Calculated properties

Crystal & Symmetry & Functional & Result \\
\hline
Ca3Ga2Al4 & C2/m & DFT (r2SCAN) & avg. Bader vol. (Ca) 14.8 Å3; avg. Bader vol. (Ga) 32.7 Å3; avg. Bader vol. (Al) 23.6 Å3 \\
C15H21NO2 & P-1 & r2SCAN+rVV10 & avg. Bader vol. (C) 9.0 Å3; avg. Bader vol. (H) 6.3 Å3; avg. Bader vol. (O) 15.6 Å3; avg. Bader vol. (N) 11.5 Å3 \\
MgAg6Ga & P4/mmm & DFT (r2SCAN) & avg. Bader vol. (Mg) 6.2 Å3; avg. Bader vol. (Ag) 19.2 Å3; avg. Bader vol. (Ga) 15.8 Å3 \\
Ti2TeS6 & C2/m & r2SCAN+rVV10 & avg. Bader vol. (Ti) 8.9 Å3; avg. Bader vol. (Te) 18.0 Å3; avg. Bader vol. (S) 26.5 Å3 \\